Computed values

| crystal | case | functional | remark | result |
|---|---|---|---|---|
| non-crystalline In–Ga–Zn oxide with [In]:[Ga]:[Zn] = 4:2:3 | O atom (bonded to 2 Ga and 1 Zn; to 1 In, 2 Ga and 1 Zn without the defect; 2.19 Å from the defect) at an O vacancy (charge +2; the missing O was bonded to 1 In, 2 Ga and 1 Zn; nearest metals In at 2.2 Å, Ga at 2.2 Å, Ga at 2.4 Å, Zn at 3.1 Å and Ga at 3.2 Å) | HSE06 on r²SCAN geometries | such values missed their lab check; a learned potential made the glass; the structure isn't a minimum in HSE06 | oxygen-17 quadrupolar coupling C_Q 5.30 MHz |
| non-crystalline In–Ga–Zn oxide with [In]:[Ga]:[Zn] = 2:2:1 | O atom (bonded to 1 In and 2 Ga at 1.83 to 2.16 Å), quenched sample no. 6, free of defects | HSE06 on r²SCAN geometries | such values missed their lab check; a learned potential made the glass | oxygen-17 quadrupolar coupling C_Q 3.83 MHz |
| low-density amorphous InGaZnO4 (5.24 g/cm³) | O atom (bonded to 2 Ga and 1 Zn at 1.84 to 1.95 Å), quenched sample no. 4, free of defects | HSE06 on r²SCAN geometries | such values missed their lab check; a learned potential made the glass | oxygen-17 quadrupolar coupling C_Q 5.85 MHz |
| non-crystalline In–Ga–Zn oxide with [In]:[Ga]:[Zn] = 3:1:1 | O atom (bonded to 3 In and 1 Zn; 3.99 Å from the defect) at interstitial H (charge +1; as a hydroxyl; nearest metals In at 2.6 Å, In at 2.6 Å, In at 2.8 Å, In at 2.9 Å and In at 3.1 Å) | LAK on r²SCAN geometries | such values missed their lab check; a learned potential made the glass | oxygen-17 quadrupolar coupling C_Q 2.74 MHz |
| non-crystalline In–Ga–Zn oxide with [In]:[Ga]:[Zn] = 2:1:1 | O atom (bonded to 2 Ga and 2 Zn at 1.89 to 2.05 Å), quenched sample no. 4, free of defects | r²SCAN with semicore states | such values missed their lab check; a learned potential made the glass; the sign means little, as η is near 1 | oxygen-17 quadrupolar coupling C_Q -2.77 MHz |
| amorphous Ga2O3 | O atom (bonded to 3 Ga; 2.64 Å from the defect) at an O vacancy (charge 0; the missing O was bonded to 3 Ga; nearest metals Ga at 1.3 Å, Ga at 1.7 Å, Ga at 3.0 Å, Ga at 3.2 Å and Ga at 3.3 Å) | r2SCAN meta-GGA | such values missed their lab check; a learned potential made the glass; includes a lasting rearrangement of the glass | oxygen-17 quadrupolar coupling C_Q 4.92 MHz; η (EFG) 0.16 |
| amorphous Ga-Zn oxide (Ga:Zn = 1:2) | O atom (bonded to 1 Ga and 2 Zn; 3.32 Å from the defect) at an O vacancy (charge +2; the missing O was bonded to 4 Zn; nearest metals Zn at 2.2 Å, Zn at 2.6 Å, Zn at 3.0 Å, Ga at 3.1 Å and Zn at 3.2 Å) | r2SCAN meta-GGA | such values missed their lab check; a learned potential made the glass | oxygen-17 quadrupolar coupling C_Q 4.28 MHz; η (EFG) 0.24 |
| amorphous In-Ga-Zn oxide (In:Ga:Zn = 4:1:1) | O atom (bonded to 2 In and 1 Ga at 1.84 to 2.06 Å), defect-free, quenched sample 3 | r²SCAN with semicore states | such values missed their lab check; a learned potential made the glass | oxygen-17 quadrupolar coupling C_Q 4.09 MHz |
| amorphous In-Ga-Zn oxide (In:Ga:Zn = 1:3:2) | O atom (bonded to 1 In, 1 Ga and 2 Zn at 1.87 to 2.54 Å), defect-free, quenched sample 4 | HSE06 on r²SCAN geometries | such values missed their lab check; a learned potential made the glass | oxygen-17 quadrupolar coupling C_Q -4.17 MHz |
| amorphous In-Ga mixed oxide with a molar In-to-Ga ratio of 3:1 | O atom (bonded to 3 In at 2.05 to 2.13 Å), quenched sample no. 2, free of defects | LAK on r²SCAN geometries | such values missed their lab check; a learned potential made the glass | oxygen-17 quadrupolar coupling C_Q 2.04 MHz |
| amorphous In-Ga-Zn oxide (In:Ga:Zn = 10:1:1) | O atom (bonded to 3 In and 1 Zn; 2.75 Å from the defect) at an O vacancy holding one H (charge +1; as H on metal; the missing O was bonded to 3 In and 1 Zn; nearest metals In at 2.1 Å, In at 2.2 Å, Zn at 2.4 Å, In at 2.8 Å and In at 3.4 Å) | LAK on r²SCAN geometries | such values missed their lab check; a learned potential made the glass | oxygen-17 quadrupolar coupling C_Q 1.58 MHz |
| amorphous In-Ga oxide (In:Ga = 1:5) | O atom (neighbours Ga at 1.81 Å (which has 4 O), Ga at 1.92 Å (3 O), In at 2.12 Å (5 O); 2.17 Å from the defect) at an O vacancy (charge 0; the missing O was bonded to 4 Ga; nearest metals Ga at 1.3 Å, Ga at 1.6 Å, Ga at 2.3 Å, Ga at 2.3 Å and Ga at 3.4 Å) | r2SCAN meta-GGA | such values missed their lab check; a learned potential made the glass | oxygen-17 quadrupolar coupling C_Q 5.44 MHz; η (EFG) 0.13 |